r2SCAN+rVV10 predicts that the reaction O-TaCl4* + H2O → O-TaCl3(OH)* + HCl (co-reactant's ligand exchange; following O-H* + TaCl5 → O-TaCl4* + HCl; the grafted Ta is bonded to two O of the surface) on hydroxylated monoclinic HfO2(001), with 7.6 bridging OH per nm² (1.06 nm² cell) (remark: other bonds change too) has a zero-point contribution to the reaction energy, with reactants and products each at infinite separation of -0.07 eV.
r²SCAN gives cleavage along the (311) plane of metallic rhodium in Fm3̄m (interlayer spacing 1.15 Å at the cleavage plane) (remark: not checked against measurements; r2SCAN probably overstates the clean faces' magnetism) a relaxed cleavage energy (sum over both faces, 1×1 cell) of 5.36 J m⁻², a rigid W_sep (both faces together, unrelaxed) of 5.57 J m⁻², an ideal cleavage strength (rigid separation) of 33.2 GPa, a crack opening at the maximum of the traction–separation curve of 0.54 angstrom and a rigid decohesion energy per bond crossing the cleavage plane of 0.59 eV.
HSE06 ΔSCF gives an N atom (bonded to 1 H at 1.00 Å and 3 Ga at 1.95 Å; bonded to the added H; 1.2 Å into the Al0.25Ga0.75N from the interface at the Ga face (0001) of GaN) at interstitial H (charge +1; 0.2 Å into the Al0.25Ga0.75N from the interface at the Ga face (0001) of GaN) in a stack of fully strained Al₀.₂₅Ga₀.₇₅N on (0001) GaN (remark: atoms' shifts narrowly missed their lab check; one small model of the interface; the alloy is an ordered stand-in; includes this model's interface dipole) a shift in the nitrogen 1s core-electron binding energy from its mean inside the pristine GaN of 1.29 eV.
r2SCAN + T-matrix and Boltzmann transport predicts that Rh incorporated on the C sublattice in 4H-carborundum in P6₃mc (polytype 4H, site C(k), defect charge -1, Rh off-site after relaxation, defect density 1e20 cm^-3, scattering by free carriers excluded) (remark: this method missed its lab check on dopants that give free carriers; the defect's scattering is probably a little low) has a mean phonon-defect scattering rate τ⁻¹ at 2 THz from the force-constant perturbation VK alone of 0.18 ns⁻¹, a mean phonon-defect scattering rate τ⁻¹ at 3 THz from the force-constant perturbation VK alone of 1.0 ns⁻¹, a mean phonon-defect scattering rate τ⁻¹ at 4 THz from the force-constant perturbation VK alone of 3.9 ns⁻¹, a mean phonon-defect scattering rate τ⁻¹ at 6 THz from the force-constant perturbation VK alone of 36 ns⁻¹, a mean phonon-defect scattering rate τ⁻¹ at 8 THz from the force-constant perturbation VK alone of 140 ns⁻¹ and a mean phonon-defect scattering rate τ⁻¹ at 12 THz from the force-constant perturbation VK alone of 110 ns⁻¹.
r2SCAN with a full core hole predicts that an O atom (neighbours Ga at 1.88 Å (which has 5 O), Ga at 1.98 Å (6 O), In at 2.18 Å (5 O), In at 2.50 Å (4 O); 2.75 Å from the defect) at an O vacancy (charge 0; the missing O was bonded to 4 In; nearest metals In at 1.6 Å, In at 2.2 Å, In at 2.2 Å, In at 2.6 Å and In at 3.6 Å) in amorphous indium gallium oxide with an atomic In:Ga ratio of 2:1 (remark: such values missed their lab check; a learned potential made the glass) has a ΔE_onset (O K-edge XAS, relative to the same atom without the defect) of -0.49 eV and an O K-edge absorption centroid shift relative to the same atom without the defect of -0.29 eV.
optB88-vdW//rev-vdW-DF2 predicts that the step NH₃* + I* → NH₂* + HI* on Mo(321) with a preadsorbed I coverage of 6.3 nm⁻² (surface cell area 1.11 nm²) (remark: the same calculation in rev-vdW-DF2 missed its lab check on clean surfaces' barriers; an adsorbed state may be short-lived) has an activation barrier for the back reaction starting from separately adsorbed products of 0.87 eV.
HSE06-D3(BJ) on r2SCAN+rVV10 geometries gives HfSSe (Se-Hf-S from the top) on ZrS₂ in the AbC BcA stacking (stacking written from the bottom layer up, anion sites capitalized, lattice mismatch fully accommodated by strain) (remark: not checked against measurements) a potential step (top vacuum minus bottom vacuum) of -36.9 mV.
PBEsol predicts that the band of the Zn-O stretch of OH bonded to Zn (mixed with the Zn-O stretch of O bonded to Si and Zn; motion of the slab's own bonds; one mode per cell) at the reacting site before the step Zn-O-H* + Hf(NMe2)4 → Zn-O-Hf(NMe2)3* + HNMe2 (earlier: ZnMe2 binds at O-H and loses Me as CH4, then H2O replaces the grafted group's Me with OH, releasing CH4) on α-cristobalite SiO₂(101) slab bearing 4.9 single silanols (≡Si-OH) per square nanometer of surface (cell area 1.6 nm²) has an average bond length for the stretching mode of 1.808 angstrom.
ωB97X-D3(BJ) predicts that the insertion channel of the gas-phase SiHCl + ScBr₃ reaction leading to Sc(SiHBrCl)Br₂ (remark: a species has a lower isomer; the bond is only partly broken in the product) has an entropy change of the reaction at 298 K and 1 bar of -156.9 J/(mol K) and a change in zero-point energy on reaction of 9.0 kJ mol⁻¹.
r2SCAN-D4/SMD//B3LYP-D4 predicts that the reaction of the SiO₂ model cluster Si(OSiH₃)₃-OSiH₃ with HF₂⁻ and NH₄⁺ in water that breaks the Si–O bond (with 3 extra water molecules treated explicitly, 1 mol L⁻¹ preassembled etchant, via an associative pathway) (remark: this method missed its lab check) has an activation free energy at 25 °C (largest rise from the reactants or any earlier minimum) of 52.5 kJ mol⁻¹ and a log10 of the pseudo-first-order Eyring rate constant per bond in s⁻¹ at 25 °C and 1 mol/L preassociated etchant of 3.6.
optB88-vdW//rev-vdW-DF2 predicts that the reaction RhCl(CO)2* → Rh(CO)2* + Cl* on Si-terminated MnP-type RhSi(011) (axes b < a < c) precovered with 7.6 CH3 per nm² (1.58 nm² cell) (remark: the same calculation in rev-vdW-DF2 missed its lab check on clean surfaces' barriers; the surface itself rearranges; the layer rearranges into a higher form than its reference, and a lower one may exist; the barrier may be too high, as the path starts above the reactants' lowest state; the search may have missed a lower arrangement of the layer) has an Ea from the adsorbed reactant of 0.56 eV.
LAK on r2SCAN geometries gives an O atom (bonded to 1 In and 2 Ga; 3.49 Å from the defect) at an O vacancy holding one H (charge -1; as H on metal; the missing O was bonded to 1 In and 2 Ga; nearest metals Ga at 1.6 Å, In at 1.7 Å, Ga at 2.1 Å, Ga at 3.2 Å and Ga at 3.8 Å) in amorphous indium gallium oxide with an atomic In:Ga ratio of 1:2 (remark: such values missed their lab check; a learned potential made the glass; metals trap two of the electrons, and in HSE06 such forms are almost never as stable as charge +1) a ¹⁷O quadrupolar coupling constant C_Q of 4.83 MHz.
HSE06 predicts that Cl incorporated on the O sublattice next to Ga incorporated on the Zr sublattice in monoclinic zirconium oxide in P2₁/c (charge -1, spin 1/2, on the O site with 3 Zr at a mean 2.09 Å, about C1 symmetry, nucleus: Zr with 7 O at 2.07 to 2.27 Å, 3.18 Å from the atom with the most spin) (remark: this charge is never the stable one) has a Voronoi spin population of the atom of 0.173 electrons, a s-projected spin magnetization within the atom's PAW sphere of 0.012 electrons, a p-orbital spin population in the atom's PAW sphere of 0.001 electrons, an integrated d spin density inside the atomic PAW sphere of 0.120 electrons and a f component of the site's PAW-sphere spin magnetisation of 0.001 electrons.
ωB97M-V/C-PCM//B3LYP-D4 gives the aqueous cleavage of the Ge-Ge bond of GeH2(GeH3)-GeH3 (a cluster model of germanium) by OH⁻ (4 further explicit waters, etchant at 1 mol/L, direct path with no adduct) (remark: this method missed its lab check; ωB97M-V's barriers for Ge and SiGe are far above those from measured etch rates) an activation free energy at 25 °C (largest rise from the reactants or any earlier minimum) of 103.0 kJ mol⁻¹ and a lg(k/s⁻¹) per bond from Eyring theory at 25 °C and c(etchant) = 1 mol/L of -5.3.
rev-vdW-DF2 gives CN adlayer on the Al/Ru-terminated RuAl(110) surface (surface cell area 1.01 nm²) a φ (coverage 5.9 nm⁻²) of 6.45 eV, a mean atoms-in-molecules (Bader) net charge per adsorbate at 5.9 per square nanometre of -0.87 e, a φ (coverage 7.9 nm⁻²) of 5.90 eV, a mean atoms-in-molecules (Bader) net charge per adsorbate at 7.9 per square nanometre of -0.99 e, a φ (coverage 9.9 nm⁻²) of 7.57 eV and a mean atoms-in-molecules (Bader) net charge per adsorbate at 9.9 per square nanometre of -0.74 e.
rev-vdW-DF2 predicts that Cl loss from MoOCl₄* to form MoOCl₃* and Cl* on the Si-terminated (112) facet of tetragonal-phase MoSi₂ already carrying 16.9 Si adatoms per nm² (surface cell area 1.24 nm²) (remark: this method missed its lab check on clean surfaces' barriers; the surface itself rearranges; the layer rearranges into a lower form than its reference; the layer has a lower arrangement that the search missed; the barrier may be too high, as the path starts above the reactants' lowest state; the saddle has no imaginary mode on a rigid slab; counts from the reactant's rearranged layer; the saddle is mainly another motion than the bond's breaking) has an Ea from the adsorbed reactant of 0.49 eV.
ωB97M-V/SMD//B3LYP-D4 predicts that the second transition state in the aqueous oxidation of the Si-P bond of Si(OH)3-PH2 (a cluster model of phosphorus-doped silicon) by H2O2 (3 further explicit waters, etchant at 1 mol/L, multistep oxidation; at this point: P-O forms, Si-P breaks, O-O breaks and 2 H transfers) has a Wiberg index of the scissile Si–P bond to the leaving group of 0.58, an IAO net charge q(Si) of the central atom of 1.71 e and a leaving P atom charge (IAO) of -0.30 e.
r2SCAN+rVV10 predicts that the band of the C-C stretch of CH3 bonded to C (the 3rd highest in wavenumber of 3 such; 2 modes per cell) at the reacting site after the step Si-H* + Mo(NtBu)2(NMe2)2 → Si-Mo(NtBu)2(NMe2)* + HNMe2 on H-passivated Si(100)-2×1 surface made up of H–Si–Si–H dimers (cell area 1.2 nm²) (remark: the product may have lower forms) has an average bond length for the stretching mode of 1.532 angstrom, a Cartesian force constant of the bonded pair projected onto the bond axis of 16.0 eV/Å² and a participation of the named motion in the band of 77 %.
r²SCAN gives N_O + H near the interface of amorphous Al₂O₃ on amorphous InGa₃Zn₂O₈ (a-InGa₃Zn₂O₈ side of interface 1, d = 6.3 Å) (remark: one site in one model; one charge is only metastable; the passivant doesn't stay bonded at the defect; includes a wider rearrangement of the stack; an unsure charge correction; the same calculation in HSE06 missed its lab check) a Fermi level above the amorphous InGa₃Zn₂O₈ VBM at which charge states +4 and +3 have equal formation energy of 3.41 eV.
DD-PBE0 on HSE06 geometries gives Ta in an interstitial position in sapphire (aluminium oxide) (charge 0, spin 1/2, about C1 symmetry, nucleus: O with 3 Al at 1.81 to 1.93 Å and 1 Ta at 2.18 Å, 2.18 Å from the atom with the most spin) a Fermi contact hyperfine coupling a_iso of ¹⁷O of -0.57 MHz, an anisotropic ¹⁷O hyperfine coupling constant b (A∥ = a + 2b) of -5.10 MHz and a Voronoi spin population of the atom of 0.050 electrons.
r2SCAN with half a core hole gives an O atom (neighbours Ga at 1.89 Å (which has 5 O), Zn at 2.12 Å (5 O), In at 2.24 Å (6 O), In at 2.33 Å (6 O)) in non-crystalline In–Ga–Zn oxide with [In]:[Ga]:[Zn] = 2:3:1 (no defects, quench #3, broadening = 1 eV, energy calibrated to expt. ZnO peak) (remark: such values missed their lab check; a learned potential made the glass) an oxygen K-edge XAS onset (0.25 Mb cross-section threshold) of 531.77 eV, a centroid energy of the O K-edge absorption spectrum between 528 and 548 eV of 538.63 eV, an O K-edge XANES peak energy (peak 1 of 2) of 533.3 eV and an E_peak (O K-edge XAS, 2nd of 2 peaks) of 538.6 eV.
ωB97M-V//ωB97X-D3(BJ) predicts that the reaction of NiCl₂ with Si₂Cl₆ to form Ni(SiCl₃)Cl and SiCl₄ in the gas phase (remark: not checked against measurements) has an activation enthalpy ΔH‡ at 298 K for the triplet pathway from isolated reactants of 70.4 kJ mol⁻¹.
HSE06 predicts that Fe incorporated on the Ga sublattice next to Li incorporated on the Ga sublattice in alpha-gallium(III) nitride (charge -2, spin 5/2, about Cs symmetry, nucleus: Ga with 4 N at 1.93 to 1.96 Å, 3.21 Å from the atom with the most spin, mean of 2 alike) has a CQ(⁶⁹Ga) of -5.96 MHz, a quadrupole asymmetry parameter of 0.42, a Voronoi spin population of the atom of 0.009 electrons, a s-projected spin magnetization within the atom's PAW sphere of 0.002 electrons, a p-orbital spin population in the atom's PAW sphere of 0.004 electrons and an integrated d spin density inside the atomic PAW sphere of 0.004 electrons.
harmonic transition-state theory on rev-vdW-DF2 gives the reaction SiCl₄* → SiCl₃* + Cl* on Ni-terminated δ-Ni₂Si(100) (axes b < a < c) precovered with 2.9 CH₂CHCH₂ per nm² (surface cell area 1.05 nm²) (remark: this method missed its lab check on clean surfaces' barriers; the layer rearranges into a higher form than its reference, and a lower one may exist; may be too fast, as any rise to the separated fragments isn't counted) a decadic logarithm of the forward rate coefficient in s⁻¹ at 200 °C of 1.5, a decadic logarithm of the forward rate coefficient in s⁻¹ at 300 °C of 3.3, a decadic logarithm of the forward rate coefficient in s⁻¹ at 400 °C of 4.6 and a log10 of the probability of reaction per impinging gas molecule at 300 °C, provided the layer does not block it of -8.6.